Simulation summary

rhombohedral VFe3O6 in R3; r2SCAN; calculated density 5.24 g/cm3; ΔE vs. competing phases 14 meV atom⁻¹; cohesive energy of the solid 5.50 eV atom⁻¹
orthorhombic In4NaBr5 in Immm; r2SCAN+rVV10; formation enthalpy -0.94 eV atom⁻¹
trigonal MnBaO2 in P3121; PBE; formation enthalpy -2.05 eV atom⁻¹
rhombohedral AgLi3C4 in R32; r2SCAN; formation enthalpy 0.23 eV atom⁻¹
Ba2Ca3AuBi3 in P63/mcm, no spin; r2SCAN; V/N 34.9 Å³/atom
rhombohedral SnTlS2 in R-3m; r2SCAN; V/N 24.8 Å³/atom
hexagonal Al9Ni2Hf4Sc4 in P-6m2; r2SCAN; formation enthalpy -0.54 eV atom⁻¹
tetragonal BeNaAs in P4/nmm; HSE06; theoretical band gap Eg 1.96 eV